First-principles data

| crystal | symmetry | system | method | remark | result |
|---|---|---|---|---|---|
| Ba3InO | Pm-3m | +3% biaxial strain in the (001) plane, other dimensions held | BLYP | doubtful | strain-induced change in total energy 12.35 meV atom⁻¹ |
| CoAsO4 | No. 12 | +2.4% (100) biaxial strain | MACE-MPA-0+D3(BJ) (machine-learned potential) | - | strain-induced change in total energy 13.94 meV atom⁻¹; avg. in-plane stress (+ = tension) 8.411 GPa |